First-principles data

Crystal & System & Method & Remark & Infrared intensity (per cell, field normal to the surface) [km/mol] \\
\hline
amorphous SiO2 with 4.1 OH per nm² & band of the symmetric C-H stretch of CH3 bonded to Si (3 modes per cell) at the reacting site after the step O-H* + SiMe3Cl → O-SiMe3* + HCl, 1.5 nm² cell & rev-vdW-DF2 & not checked against measurements; one small patch, and a learned potential made the glass; the product may have lower forms & 0.9 \\